DFT results

compound	symmetry	functional	remark	enthalpy of formation [eV/atom]
Mo2Nb3N5	#187	WC	doubtful: it includes the strain energy of another functional's geometry	-1.20
Cd3MgS2Te2	R3m	HSE06 hybrid DFT	-	-0.78
BiAlSb2S6	#160	rVV10	-	-0.54
Rh2PdAuNi4Ge4	I4mm	DFT (PBEsol)	-	-0.40
MgZrSb	P4/nmm	rSCAN	-	-0.64
CdTiSeO6	#149	DFT (PBEsol)	-	-1.59
Sc2ZnSnO6	R3	MACE-MPA-0+D3(BJ) (machine-learned potential)	-	-2.73
PbCd3SeS3	Cm	DFT (PBEsol)	-	-0.52
PbSi3Ge8	#1	HSE06 hybrid DFT	-	0.09
NbAgCo4	#216	DFT-LDA	doubtful	-0.07
NaInSe2	#5	PET-MAD-S 1.6 (machine-learned potential)	-	-0.98
Sn2S3Te	#31	HSE06+D3(BJ)	-	-0.45